First-principles data

According to HSE06 with spin–orbit coupling, silicon/Si0.875Ge0.0625Sn0.0625 on Si(001) has a conduction-band edge of the second layer above that of the first layer of -0.00220 eV, a valence-band edge of the first layer above that of the second layer of -0.299 eV, a computed bandgap of the first layer of 1.12 eV and a computed bandgap of the second layer of 0.822 eV. At the HSE06 with spin–orbit coupling level, ZnTe/Cd0.75Mg0.25Se on Hg0.625Cd0.375Se(001) shows a conduction-band edge of the second layer above that of the first layer of -1.06 eV, a valence-band edge of the first layer above that of the second layer of 0.944 eV, a computed bandgap of the first layer of 1.92 eV and a computed bandgap of the second layer of 1.80 eV. According to HSE06 with spin–orbit coupling, Al0.6875Ga0.3125N/aluminum nitride on AlN(10−10) has a conduction-band edge of the second layer above that of the first layer of 0.481 eV, a computed bandgap of the first layer of 4.86 eV and a computed bandgap of the second layer of 5.64 eV. At the a dielectric-dependent hybrid with spin–orbit coupling level, strontium hafnate/potassium tantalate on KTaO3(001) (remark: this method failed a lab check: barrier for electrons) shows a conduction-band edge of the second layer above that of the first layer of -2.37 eV. According to HSE06 with spin–orbit coupling, In0.3125Ga0.6875As0.25Sb0.75/GaAs0.3125Sb0.6875 on GaAs0.3125Sb0.6875(001) has a conduction-band edge of the second layer above that of the first layer of 0.0681 eV, a valence-band edge of the first layer above that of the second layer of 0.169 eV, a computed bandgap of the first layer of 0.368 eV and a computed bandgap of the second layer of 0.605 eV. According to HSE06 with spin–orbit coupling, In0.625Al0.375As0.375P0.625/In0.8125Al0.1875P on InP(001) has a conduction-band edge of the second layer above that of the first layer of -0.0687 eV, a valence-band edge of the first layer above that of the second layer of 0.0995 eV, a computed bandgap of the first layer of 1.64 eV and a computed bandgap of the second layer of 1.68 eV. At the HSE06 with spin–orbit coupling level, In0.1875Al0.3125Ga0.5As0.75P0.25/In0.8125Ga0.1875As0.0625P0.9375 on Al0.75Ga0.25As(001) shows a conduction-band edge of the second layer above that of the first layer of -0.384 eV, a valence-band edge of the first layer above that of the second layer of 0.0872 eV, a computed bandgap of the first layer of 1.79 eV and a computed bandgap of the second layer of 1.50 eV. According to a dielectric-dependent hybrid with spin–orbit coupling, β-In0.25Ga1.75O3/β-AlGaO3 on β-Al0.25Ga1.75O3(010) has a conduction-band edge of the second layer above that of the first layer of 1.35 eV, a computed bandgap of the first layer of 4.88 eV and a computed bandgap of the second layer of 6.19 eV.